First-principles data

r2SCAN+rVV10 gives the (0001) surface of α-Al₂O₃ with 5.1 HBr per nm² adsorbed on the clean surface (1.37 nm² surface cell) (remark: from a provisional projection) a mean ICOHP per Br–Al bond, added Br with 1 Al neighbours of -7.50 eV and a ⟨ICOBI⟩(Br–Al), added Br, CN_Al = 1 of 0.99.